At the r²SCAN+rVV10, from the optical spectrum level, KY2S3 (space group P-3m1) shows a plasma energy of the free electrons of 3.15 eV.